Calculated properties

| compound | space group | case | theory | remark | result |
|---|---|---|---|---|---|
| Zn2BVO6 | R3 | - | PET-OMat-S (machine-learned potential) | - | lowest zone-center optical phonon frequency (negative if imaginary) 103.7 cm-1 |
| trigonal In<sub>3</sub>As<sub>2</sub>Sb | P3m1 | - | SevenNet-l3i5 (machine-learned potential) | - | lowest zone-center optical phonon frequency (negative if imaginary) 31.93 cm-1 |
| Cd6Se5Te | Cm | - | PET-MAD-S 1.6 (machine-learned potential) | - | lowest zone-center optical phonon frequency (negative if imaginary) 25.82 cm-1 |
| Ga2AlNP2 | P3m1 | - | MACE-MPA-0 (machine-learned potential) | - | lowest zone-center optical phonon frequency (negative if imaginary) 80.09 cm-1 |
| tetragonal Sr<sub>2</sub>ZrTiO<sub>6</sub> | P4/mmm | pressure: 10 GPa | rigid-ion Morse (force field) | - | lowest zone-center optical phonon frequency (negative if imaginary) -119.3 cm-1 |
| rhombohedral CaZnAsI | R3m | - | PET-MAD-S 1.6+D3(BJ) (machine-learned potential) | doubtful: it relaxed to a cell whose proportions differ from the given one's by over 8% | lowest zone-center optical phonon frequency (negative if imaginary) 65.38 cm-1 |
| rhombohedral ordered Ge<sub>0.75</sub>Si<sub>0.25</sub> | R3m | under +2.4% shear between [0001] and [11-20] | DFT (PBE) | - | lowest zone-center optical phonon frequency (negative if imaginary) 68.42 cm-1 |
| tetragonal lithium orthothiophosphate | I-42m | pressure: 2.5 GPa | DFT (PBEsol) | - | lowest zone-center optical phonon frequency (negative if imaginary) 82.76 cm-1 |
| half-Heusler ScPdSb | - | biaxially strained by +0.75% in the (110) plane | DFT (PBEsol) | - | lowest zone-center optical phonon frequency (negative if imaginary) 169.8 cm-1 |
| cubic lanthanum aluminum oxide | Pm-3m | - | revPBE+D3(BJ) | - | lowest zone-center optical phonon frequency (negative if imaginary) 168.0 cm-1 |
| hexagonal Na<sub>2</sub>Hg<sub>2</sub>CS | P-6m2 | - | MACE-MPA-0 (machine-learned potential) | doubtful: it relaxed to a cell whose proportions differ from the given one's by over 8% | lowest zone-center optical phonon frequency (negative if imaginary) -71.73 cm-1 |
| tetragonal ZnSnO<sub>2</sub> | P4mm | - | rev-vdW-DF2 | - | lowest zone-center optical phonon frequency (negative if imaginary) 145.8 cm-1 |
| monoclinic LuLa<sub>4</sub>Sc<sub>3</sub>Si<sub>4</sub> | C2/m | - | PET-OMAD-S (machine-learned potential) | - | lowest zone-center optical phonon frequency (negative if imaginary) -48.86 cm-1 |
| ordered W<sub>0.5</sub>Mo<sub>0.5</sub>S<sub>2</sub> | - | freestanding sheet, in-plane ε<sub>xx</sub> = ε<sub>yy</sub> = +0.5% | GFN1-xTB (tight binding) | - | lowest zone-center optical phonon frequency (negative if imaginary) 114.8 cm-1 |
| trigonal KInBr<sub>2</sub> | P-3m1 | - | PET-OMAD-S (machine-learned potential) | - | lowest zone-center optical phonon frequency (negative if imaginary) 39.45 cm-1 |
| hexagonal ZrSiC<sub>2</sub> | P6<sub>3</sub>mc | biaxially strained by +1% in the (0001) plane | DFT (PBEsol) | - | lowest zone-center optical phonon frequency (negative if imaginary) 19.11 cm-1 |
| hexagonal TlGaBiI | P6<sub>3</sub>mc | - | PET-OMAD-S (machine-learned potential) | - | lowest zone-center optical phonon frequency (negative if imaginary) 18.19 cm-1 |
| cubic CaAgZn<sub>2</sub> | Fm-3m | - | DFT (PBE) | - | lowest zone-center optical phonon frequency (negative if imaginary) 109.7 cm-1 |
| CoNi3 | R-3m | - | PET-OMat-S (machine-learned potential) | - | lowest zone-center optical phonon frequency (negative if imaginary) 105.5 cm-1 |
| InSbSeTe<sub>2</sub> | - | freestanding sheet, in-plane ε<sub>xx</sub> = ε<sub>yy</sub> = +6% | PET-MAD-S 1.6+D3(BJ) (machine-learned potential) | - | lowest zone-center optical phonon frequency (negative if imaginary) -45.65 cm-1 |
| trigonal InGaPAs | P3m1 | pressure: 1 GPa | PET-OMAD-S (machine-learned potential) | - | lowest zone-center optical phonon frequency (negative if imaginary) 48.47 cm-1 |
| TaWS<sub>4</sub> | - | freestanding sheet, in-plane uniaxial ε = +1.5%, ⊥ shortest lattice translation | DFT (PBE) | - | lowest zone-center optical phonon frequency (negative if imaginary) 112.7 cm-1 |
| BeCd2HgSe4 | Pm | - | revPBE | doubtful | lowest zone-center optical phonon frequency (negative if imaginary) -179.7 cm-1 |
| HfZrO4 | P-4m2 | -3% uniaxial strain along [001], other dimensions held | DFT (PBEsol) | - | lowest zone-center optical phonon frequency (negative if imaginary) 123.8 cm-1; one-third of the trace of the high-frequency dielectric tensor 5.435 |
| tetragonal palladium(II) sulfide | P4<sub>2</sub>/mmc | - | DFT (PBEsol) | - | lowest zone-center optical phonon frequency (negative if imaginary) 110.3 cm-1 |
| monoclinic Cu<sub>2</sub>CdSnO<sub>4</sub> | C2/m | - | DFT (PBEsol) | - | lowest zone-center optical phonon frequency (negative if imaginary) 78.34 cm-1 |
| triclinic BiSbAs<sub>2</sub>O<sub>10</sub> | P-1 | - | WC | - | lowest zone-center optical phonon frequency (negative if imaginary) 78.05 cm-1 |
| hexagonal WSi | P-6m2 | - | DFT (PBEsol) | - | lowest zone-center optical phonon frequency (negative if imaginary) 330.6 cm-1 |
| marcasite-type ruthenium diarsenide | - | - | DFT (PBE) | - | lowest zone-center optical phonon frequency (negative if imaginary) 125.6 cm-1 |
| trigonal ordered In<sub>0.5</sub>Ga<sub>0.5</sub>N | P3m1 | - | DFT-LDA | - | lowest zone-center optical phonon frequency (negative if imaginary) 103.8 cm-1 |
| xenotime YPO4 | I41/amd | - | DFT (r2SCAN) | - | lowest zone-center optical phonon frequency (negative if imaginary) 117.1 cm-1 |
| orthorhombic RhCo<sub>2</sub>Ni | Pmm2 | - | PET-OMat-S (machine-learned potential) | - | lowest zone-center optical phonon frequency (negative if imaginary) 126.5 cm-1 |